First-principles data

According to PET-MAD-S 1.6 (machine-learned potential), Mg<sub>3</sub>Y<sub>2</sub>LuIr<sub>2</sub>Au (Amm2) has a bulk modulus of 89 GPa.
According to MACE-MPA-0 (machine-learned potential), Cs<sub>4</sub>RhO<sub>4</sub> (I4/m) (remark: not the ground state) has a bulk modulus of 24 GPa.
At the DFT-PBEsol level, Cs3K2AuAs2 (R-3m) shows a bulk modulus of 19 GPa.
According to DFT-r2SCAN, Lu<sub>3</sub>ScC<sub>2</sub>F<sub>4</sub> (Cm) has a bulk modulus of 121 GPa.